Computed values

| Compound | Case | Method | Remark | Equilibrium trap charge state with the Fermi level at E_v of Al₀.₂₅Ga₀.₇₅N [e] | Equilibrium charge state with E_F at the conduction band edge of Al₀.₂₅Ga₀.₇₅N [e] |
|---|---|---|---|---|---|
| V_O defect in the interface region of Al₂O₃ on Al₀.₂₅Ga₀.₇₅N(0001) | Al₀.₂₅Ga₀.₇₅N(0001)/a-Al₂O₃, Ga face, interface 1, distance 0.8 Å into a-Al₂O₃ | HISS | one site in one model; shallow levels aren't counted; a nearby site is lower; a lower state of another sort isn't counted; a lower structure may be missing | 2 | 0.00 |
| N DB with two Si back bonds and one Ga back bond near the Si₃N₄/Al₀.₂₅Ga₀.₇₅N interfaces on the polar faces | 1.4 Å into the amorphous Si3N4 from interface 1, the metal face, (0001), of Al0.25Ga0.75N against Si3N4 | TASK | one site in one model; shallow levels aren't counted | 0.00 | -1 |